First-principles data

MoCl5 adsorbed on TiN(111) capped with a complete NH layer in place of the next N layer (0.93 nm² supercell) was studied in transition-state theory on r2SCAN+rVV10 (remark: not checked against measurements; crowded by its periodic images; the adsorbed molecule is an ion), where its Arrhenius activation energy of molecular desorption (250 °C) equals 2.35 eV, its log10 of the prefactor of molecular desorption in s⁻¹ (250 °C) equals 16.8, its log10 of the rate constant of molecular desorption in s⁻¹ (150 °C) equals -11.2, its log10 of the rate constant of molecular desorption in s⁻¹ (250 °C) equals -5.8, its log10 of the rate constant of molecular desorption in s⁻¹ (350 °C) equals -2.2 and its log10 of the rate constant of molecular desorption in s⁻¹ (450 °C) equals 0.4.
RuO4 adsorbed on a full inhibitor layer of trichloro(propyl)silane (bound by Si(nPr)Cl3 → SiC3H7Cl* + 2 Cl*; 1.3 per nm²), less one molecule per cell, on clean Ru(0001) surface (1.57 nm² supercell) was studied in transition-state theory on rev-vdW-DF2//r2SCAN+rVV10 (remark: not checked against measurements; with estimated vibrations), where its Arrhenius activation energy of molecular desorption (250 °C) equals 4.17 eV, its log10 of the rate constant of molecular desorption in s⁻¹ (150 °C) equals -31.9, its log10 of the rate constant of molecular desorption in s⁻¹ (250 °C) equals -22.4 and its log10 of the rate constant of molecular desorption in s⁻¹ (350 °C) equals -16.0.
MoO2Cl2 adsorbed on a full inhibitor layer of butanethiol (bound by BuSH + OH* → C4H9S* + H2O; 3.3 per nm²), less one molecule per cell, on a-HfO2 with an OH site density of 6.7 sites/nm² (1.19 nm² supercell) was studied in transition-state theory on r2SCAN+rVV10 (remark: not checked against measurements; one patch of a glass that a learned potential made; with estimated vibrations), where its Arrhenius activation energy of molecular desorption (400 °C) equals 1.18 eV, its log10 of the prefactor of molecular desorption in s⁻¹ (400 °C) equals 18.2, its log10 of the rate constant of molecular desorption in s⁻¹ (250 °C) equals 6.8, its log10 of the rate constant of molecular desorption in s⁻¹ (400 °C) equals 9.4 and its log10 of the rate constant of molecular desorption in s⁻¹ (550 °C) equals 11.0.
Within transition-state theory on r2SCAN+rVV10, tetrakis(dimethylamido)molybdenum adsorbed on a full inhibitor layer of butanethiol (bound by BuSH → C4H9* + S* + ½ H2; 2.7 per nm²), less one molecule per cell, on bare W(110) (1.48 nm² cell) (remark: not checked against measurements; it binds more strongly between the inhibitors; rates may be too high at low temperature; with estimated vibrations) is found to have a Arrhenius activation energy of molecular desorption (250 °C) of 1.07 eV, a log10 of the prefactor of molecular desorption in s⁻¹ (250 °C) of 18.6, a log10 of the rate constant of molecular desorption in s⁻¹ (150 °C) of 5.9, a log10 of the rate constant of molecular desorption in s⁻¹ (250 °C) of 8.3 and a log10 of the rate constant of molecular desorption in s⁻¹ (350 °C) of 10.0.